DFT results

crystal	space group	system	theory	cell volume per atom [A^3/atom]
Cu2HgSiS2TeSe	P1	-1.5% biaxial strain parallel to (001)	DFT-r2SCAN	22